Within HSE06-D3(BJ)//r2SCAN+rVV10, the reaction Mo(PhEt)2 → Mo(PhEt)* + PhEt (Mo(PhEt)2 = bis(ethylbenzene)molybdenum) on chlorinated (-111) surface of monoclinic HfO2 with terminal and bridging Cl coverages of 2.3 and 6.9 nm⁻², respectively (surface cell area 1.31 nm²) (remark: r2SCAN+rVV10 missed its lab check on barriers; a lower path may exist; a spin crossing wasn't calculated; an electron probably moves on adsorption; includes the strain of a crowded layer; its electronic state is in doubt; the saddle may be that of another motion) is found to have an activation energy Ea referenced to the adsorbed state of 1.53 eV.